Computed values

* c-Si, complex of substitutional Pt and substitutional Sn (Pt<sub>Si</sub>–Sn<sub>Si</sub>), most stable configuration of each charge state: r2SCAN lowest principal value of the elastic dipole (positive if it expands the crystal) (charge -1, Fermi level at the valence band top) -1.9 eV, middle principal value of the elastic dipole (positive if it expands the crystal) (charge -1, Fermi level at the valence band top) 5.9 eV, highest principal value of the elastic dipole (positive if it expands the crystal) (charge -1, Fermi level at the valence band top) 14.3 eV
* 4H-SiC [P6<sub>3</sub>mc, #186], complex of a F substitutional on C and a Mg substitutional on Si (F<sub>C</sub>–Mg<sub>Si</sub>), most stable configuration of each charge state: DD-r²SCAN (remark: not checked against measurements) lowest principal value of the elastic dipole (positive if it expands the crystal) (charge -1, Fermi level at the valence band top) 0.3 eV, middle principal value of the elastic dipole (positive if it expands the crystal) (charge -1, Fermi level at the valence band top) 10.3 eV, highest principal value of the elastic dipole (positive if it expands the crystal) (charge -1, Fermi level at the valence band top) 34.7 eV
* monoclinic ZrO<sub>2</sub> [P2<sub>1</sub>/c, #14], complex of a Sr substitutional on Zr and H at an interstitial site (Sr<sub>Zr</sub>–H<sub>i</sub>), most stable configuration of each charge state: HSE06 (remark: the pair may not be bound; not checked against measurements) lowest principal value of the elastic dipole (positive if it expands the crystal) (charge -3, Fermi level at the valence band top) 12.0 eV, middle principal value of the elastic dipole (positive if it expands the crystal) (charge -3, Fermi level at the valence band top) 18.5 eV, highest principal value of the elastic dipole (positive if it expands the crystal) (charge -3, Fermi level at the valence band top) 28.6 eV
* sapphire (Al<sub>2</sub>O<sub>3</sub>), complex of a Mg substitutional on Al and a Mg substitutional on Al (Mg<sub>Al</sub>–Mg<sub>Al</sub>), most stable configuration of each charge state: DD-r²SCAN (remark: the spin is unsure; the supercell may bias an open shell's anisotropy; not checked against measurements) lowest principal value of the elastic dipole (positive if it expands the crystal) (charge +1, Fermi level at the valence band top) 14.2 eV, middle principal value of the elastic dipole (positive if it expands the crystal) (charge +1, Fermi level at the valence band top) 18.8 eV, highest principal value of the elastic dipole (positive if it expands the crystal) (charge +1, Fermi level at the valence band top) 27.3 eV
* monoclinic HfO2 [P21/c], Ca on Hf's site next to N on O's site, in its lowest form at each charge: r2SCAN (remark: the supercell may bias an open shell's anisotropy; not checked against measurements) lowest principal value of the elastic dipole (positive if it expands the crystal) (charge +2, Fermi level at the valence band top) 7.9 eV, middle principal value of the elastic dipole (positive if it expands the crystal) (charge +2, Fermi level at the valence band top) 17.6 eV, highest principal value of the elastic dipole (positive if it expands the crystal) (charge +2, Fermi level at the valence band top) 18.1 eV
* wurtzite AlN [P63mc], Si on Al's site next to Zr on Al's site, in its lowest form at each charge: DD-r²SCAN (remark: the pair may not be bound; not checked against measurements) lowest principal value of the elastic dipole (positive if it expands the crystal) (charge +2, Fermi level at the valence band top) 1.6 eV, middle principal value of the elastic dipole (positive if it expands the crystal) (charge +2, Fermi level at the valence band top) 4.5 eV, highest principal value of the elastic dipole (positive if it expands the crystal) (charge +2, Fermi level at the valence band top) 14.8 eV
* wurtzite GaN, complex of a Mn substitutional on Ga and F at an interstitial site (Mn<sub>Ga</sub>–F<sub>i</sub>), most stable configuration of each charge state: DD-r²SCAN (remark: not checked against measurements) lowest principal value of the elastic dipole (positive if it expands the crystal) (charge 0) 6.0 eV, middle principal value of the elastic dipole (positive if it expands the crystal) (charge 0) 8.2 eV, highest principal value of the elastic dipole (positive if it expands the crystal) (charge 0) 13.1 eV
* cubic GaP, complex of a Si substitutional on Ga and a Zn substitutional on Ga (Si<sub>Ga</sub>–Zn<sub>Ga</sub>), most stable configuration of each charge state: r2SCAN (remark: not checked against measurements) lowest principal value of the elastic dipole (positive if it expands the crystal) (charge 0) -2.8 eV, middle principal value of the elastic dipole (positive if it expands the crystal) (charge 0) -2.5 eV, highest principal value of the elastic dipole (positive if it expands the crystal) (charge 0) -2.5 eV
* rutile GeO<sub>2</sub> [P4<sub>2</sub>/mnm, #136], Sn at an interstitial site (Sn<sub>i</sub>), in the lowest-energy configuration along its migration path: HSE06 (remark: not checked against measurements) lowest principal value of the elastic dipole (positive if it expands the crystal) (charge +4, Fermi level at the valence band top) 37.6 eV, middle principal value of the elastic dipole (positive if it expands the crystal) (charge +4, Fermi level at the valence band top) 38.0 eV, highest principal value of the elastic dipole (positive if it expands the crystal) (charge +4, Fermi level at the valence band top) 61.0 eV
* sinoite (Si<sub>2</sub>N<sub>2</sub>O), complex of antisite N on the O sublattice and a vacant O site (N<sub>O</sub>–Va<sub>O</sub>), most stable configuration of each charge state: r2SCAN (remark: the supercell may bias an open shell's anisotropy; not checked against measurements) lowest principal value of the elastic dipole (positive if it expands the crystal) (charge 0) -13.2 eV, middle principal value of the elastic dipole (positive if it expands the crystal) (charge 0) -3.0 eV, highest principal value of the elastic dipole (positive if it expands the crystal) (charge 0) 0.0 eV
* ordered Hf<sub>0.5</sub>Zr<sub>0.5</sub>O<sub>2</sub> [Pc, #7], complex of a N substitutional on O and an Y substitutional on Zr (N<sub>O</sub>–Y<sub>Zr</sub>), ordered alloy, ground-state structure in each charge state: HSE06 (remark: not checked against measurements) lowest principal value of the elastic dipole (positive if it expands the crystal) (charge +2, Fermi level at the valence band top) 10.2 eV, middle principal value of the elastic dipole (positive if it expands the crystal) (charge +2, Fermi level at the valence band top) 18.1 eV, highest principal value of the elastic dipole (positive if it expands the crystal) (charge +2, Fermi level at the valence band top) 20.1 eV
* c-BN, complex of a Be substitutional on B and a Si substitutional on B (Be<sub>B</sub>–Si<sub>B</sub>), most stable configuration of each charge state: DD-r²SCAN (remark: not checked against measurements) lowest principal value of the elastic dipole (positive if it expands the crystal) (charge 0) 21.3 eV, middle principal value of the elastic dipole (positive if it expands the crystal) (charge 0) 23.2 eV, highest principal value of the elastic dipole (positive if it expands the crystal) (charge 0) 24.5 eV
* wurtzite ZnO, Br substitutional on O (Br<sub>O</sub>), most stable configuration of each charge state: HSE06 (remark: not checked against measurements) lowest principal value of the elastic dipole (positive if it expands the crystal) (charge +1, Fermi level at the valence band top) 15.5 eV, middle principal value of the elastic dipole (positive if it expands the crystal) (charge +1, Fermi level at the valence band top) 16.5 eV, highest principal value of the elastic dipole (positive if it expands the crystal) (charge +1, Fermi level at the valence band top) 16.5 eV